YIr2Si2 (I4/mmm), (100) surface, 8.0 Å film
functional: GGA-PBE
remark: doubtful: it includes the strain energy of another functional's geometry
surface energy σ: 2.05 J/m^2

AgAu (Pmmn), (010) facet, 6.1 Å film
functional: GGA-PBEsol
surface energy σ: 1.14 J/m^2

BiSb (R3m), (11$\bar{2}$0) facet, 8.9 Å film
functional: LAK
remark: doubtful: it includes the strain energy of another functional's geometry
surface energy σ: 0.16 J/m^2

vacancy-ordered double perovskite Rb2SnBr6 (Fm-3m), (111) surface, 6.4 Å film
functional: DFT-LDA
surface energy σ: 0.16 J/m^2